Pd3Cu5 intermetallic in Cmmm, orthorhombic by GGA-PBEsol (remark: without LO-TO splitting) => highest-frequency Γ mode without LO–TO splitting 251 cm⁻¹
stannite Cu2CdSnS4 in I-42m, +3.6% uniaxial strain along [100] by DFT-LDA => energy relative to the unstrained structure 3.811 meV per atom, uniaxial stress (+ tensile, − compressive) 1.750 GPa
InAl5As3P3 in P3m1, trigonal, (0001) biaxial strain, ε = -3% by r²SCAN+D3(BJ) => energy relative to the unstrained structure 23.68 meV per atom, avg. in-plane stress (+ = tension) -5.854 GPa
GeBiTe3 in R-3 by rVV10 => polycrystalline shear modulus in the Voigt-Reuss-Hill approximation 13.94 GPa, Hill-averaged Young's modulus 35.68 GPa, elastic stiffness constant C11 57.81 GPa, elastic stiffness constant C12 18.48 GPa, elastic stiffness constant C13 17.69 GPa, elastic stiffness constant C33 31.11 GPa
Pb3GeS4 in R-3m, rhombohedral by r²SCAN (remark: doubtful) => average electron effective mass 0.15 mₑ
RhClI2 in C2/m, monoclinic by PBEsol+DMFT => highest long-lived on-site d-electron moment in the paramagnetic (PM) phase 0.000 μB, largest equal-time local magnetic moment of any d shell 1.134 μB
HfZrSn2Te8 in I-4m2 by rev-vdW-DF2 => density of states within about 0.4 eV of the Fermi energy 0.478 states/eV per atom
CdAl5 intermetallic in P-1, triclinic by HSE (remark: doubtful: the cells may differ in a second way, such as a distortion that only some of them made, so their differences needn't come from the stated change) => density of states within about 0.2 eV of the Fermi energy 0.326 states/eV per atom
tungsten titanium molybdenum carbide (WTi2MoC4) in R3m, rhombohedral by GGA-PBEsol => formation energy per atom -0.47 eV/atom
Cu2HgSnTe4 in I-42m by HSE => volume 30.5 A^3/atom
corundum vanadium(III) oxide in R-3c, rhombohedral, (10-10) in-plane biaxial strain of -3%, no out-of-plane cell relaxation by GGA-PBEsol (remark: without LO-TO splitting) => highest-frequency Γ mode without LO–TO splitting 710 cm⁻¹
gallium silver sulfide (Ga5AgS8) in F-43m, cubic by HSE => calculated band gap 1.05 eV
TaNb2Mo5 intermetallic in I4/mmm, tetragonal, (001) biaxial strain, ε = -1.5% by r²SCAN+SOC => density of states within about 0.2 eV of the Fermi energy 0.513 states/eV per atom, energy relative to the unstrained structure 10.76 meV per atom, avg. in-plane stress (+ = tension) -7.157 GPa
HfZrSbP in R3m, rhombohedral by HSE => density of states within about 0.2 eV of the Fermi energy 0.097 states/eV per atom
8H-silicon carbide, uniaxially strained by +3% along [0001], zero transverse strain by r²SCAN => calculated minimum vertical band gap 3.256 eV [lab value: unstrained SiC (cubic, F-43m): smallest direct gap = 6.0 eV (300 K)]
Te2AsPSe in C2/m, monoclinic by r²SCAN+rVV10 => average electron effective mass 0.12 mₑ